Calculated properties

Crystal & Space group & System & Method & Static permittivity \\
\hline
MgCdSSe & P3m1, trigonal & under an applied pressure of 2 GPa & r2SCAN & 7.5 \\